Computed values

[r2SCAN meta-GGA] SrPd₃CuB (P6/mmm): mean Bader basin volume (Sr) = 17.6 Å³, mean Bader basin volume (Pd) = 18.6 Å³, mean Bader basin volume (Cu) = 15.3 Å³, mean Bader basin volume (B) = 7.5 Å³
[r2SCAN meta-GGA] Ag2Ti4O9 (C2/m): mean Bader basin volume (Ag) = 20.1 Å³, mean Bader basin volume (Ti) = 7.1 Å³, mean Bader basin volume (O) = 13.1 Å³
[r2SCAN meta-GGA] Mg4HfPt15 (P4/mmm): mean Bader basin volume (Mg) = 4.9 Å³, mean Bader basin volume (Hf) = 11.1 Å³, mean Bader basin volume (Pt) = 18.4 Å³
[r2SCAN meta-GGA] YNi₂Al₅ (Immm): mean Bader basin volume (Y) = 16.4 Å³, mean Bader basin volume (Ni) = 29.4 Å³, mean Bader basin volume (Al) = 10.8 Å³
[r2SCAN meta-GGA] SrCu₆Sn₂ (P4/mmm): mean Bader basin volume (Sr) = 19.4 Å³, mean Bader basin volume (Cu) = 14.1 Å³, mean Bader basin volume (Sn) = 27.1 Å³
[r2SCAN meta-GGA] Sc₃TiPt₁₂ (P4/mmm): mean Bader basin volume (Sc) = 9.1 Å³, mean Bader basin volume (Ti) = 8.8 Å³, mean Bader basin volume (Pt) = 17.7 Å³
[r2SCAN meta-GGA] Ra₃In₂MoO₉ (P-3m1): mean Bader basin volume (Ra) = 24.7 Å³, mean Bader basin volume (In) = 11.4 Å³, mean Bader basin volume (Mo) = 8.5 Å³, mean Bader basin volume (O) = 13.2 Å³
[r2SCAN meta-GGA] Pt₂InSb (P-6m2): mean Bader basin volume (Pt) = 21.9 Å³, mean Bader basin volume (In) = 17.1 Å³, mean Bader basin volume (Sb) = 20.6 Å³
[r2SCAN meta-GGA] NiSiAsP₂ (Cm): mean Bader basin volume (Ni) = 11.6 Å³, mean Bader basin volume (Si) = 11.4 Å³, mean Bader basin volume (As) = 18.6 Å³, mean Bader basin volume (P) = 20.0 Å³
[r2SCAN meta-GGA] FeGeOTe (P2₁2₁2₁): mean Bader basin volume (Fe) = 12.6 Å³, mean Bader basin volume (Ge) = 19.8 Å³, mean Bader basin volume (O) = 14.8 Å³, mean Bader basin volume (Te) = 35.6 Å³
[r2SCAN meta-GGA] SrAu₂Al₄ (Pnma): mean Bader basin volume (Sr) = 19.4 Å³, mean Bader basin volume (Au) = 36.6 Å³, mean Bader basin volume (Al) = 11.8 Å³
[r2SCAN+U] FeCrV₄O₁₂ (C2): mean Bader basin volume (Fe) = 8.2 Å³, mean Bader basin volume (Cr) = 7.5 Å³, mean Bader basin volume (V) = 7.7 Å³, mean Bader basin volume (O) = 15.4 Å³
[r2SCAN meta-GGA] MgHfTi (P4/nmm): mean Bader basin volume (Mg) = 14.3 Å³, mean Bader basin volume (Hf) = 31.7 Å³, mean Bader basin volume (Ti) = 16.2 Å³
[r2SCAN meta-GGA] Sr₂Zr₃O₈ (C2/m): mean Bader basin volume (Sr) = 18.2 Å³, mean Bader basin volume (Zr) = 10.3 Å³, mean Bader basin volume (O) = 16.6 Å³
[r2SCAN meta-GGA] Sc₃Mg₂Zr (P4/mmm): mean Bader basin volume (Sc) = 17.6 Å³, mean Bader basin volume (Mg) = 27.2 Å³, mean Bader basin volume (Zr) = 34.8 Å³
[r2SCAN meta-GGA] Ti₂V₂In (I4/mmm): mean Bader basin volume (Ti) = 13.6 Å³, mean Bader basin volume (V) = 15.9 Å³, mean Bader basin volume (In) = 25.0 Å³
[r2SCAN meta-GGA] Zr₂Au₃ (P4/nmm): mean Bader basin volume (Zr) = 15.0 Å³, mean Bader basin volume (Au) = 21.8 Å³
[r2SCAN meta-GGA] MgAuZn4 (F-43m): mean Bader basin volume (Mg) = 6.1 Å³, mean Bader basin volume (Au) = 24.9 Å³, mean Bader basin volume (Zn) = 15.1 Å³
[r2SCAN meta-GGA] Sc₃Mo₃Ru₁₀B₄ (Amm2): mean Bader basin volume (Sc) = 9.8 Å³, mean Bader basin volume (Mo) = 13.4 Å³, mean Bader basin volume (Ru) = 16.3 Å³, mean Bader basin volume (B) = 7.7 Å³
[r2SCAN+rVV10] Ba₂GeSb₂ (C2/m): mean Bader basin volume (Ba) = 29.5 Å³, mean Bader basin volume (Ge) = 27.1 Å³, mean Bader basin volume (Sb) = 44.2 Å³
[r2SCAN meta-GGA] BaIn₃Ge (I4mm): mean Bader basin volume (Ba) = 29.6 Å³, mean Bader basin volume (In) = 28.6 Å³, mean Bader basin volume (Ge) = 28.2 Å³
[r2SCAN meta-GGA] Fe3Co4 (R-3m): mean Bader basin volume (Fe) = 10.9 Å³, mean Bader basin volume (Co) = 11.7 Å³
[r2SCAN meta-GGA] Nb₂FeRh₅ (Pbam): mean Bader basin volume (Nb) = 12.2 Å³, mean Bader basin volume (Fe) = 11.3 Å³, mean Bader basin volume (Rh) = 15.8 Å³
[r2SCAN+rVV10] PSeAt (P2₁/c): mean Bader basin volume (P) = 21.3 Å³, mean Bader basin volume (Se) = 28.3 Å³, mean Bader basin volume (At) = 43.6 Å³